Simulation summary

We ran DFT (PBEsol) on the band of the Si-O stretch of O bonded to La and Si (the lower in wavenumber of 2 such; one mode per cell) at the reacting site after the step La-O-H* + Hf(NMe2)4 → La-O-Hf(NMe2)3* + HNMe2 (earlier: LaCp3 binds at O-H and loses Cp as CpH, then H2O replaces the grafted group's Cp with OH, releasing CpH (twice)) on hydroxylated (101) face of α-cristobalite SiO2 with 4.9 OH nm⁻² present as single silanols (1.6 nm² cell) (remark: not checked against measurements; another conformer than in r2SCAN+rVV10; other bonds also changed, which the equation doesn't show; the product may have lower forms; rough, from few k-points) and found that its in-plane IR intensity per cell (x + y) is 340 km/mol.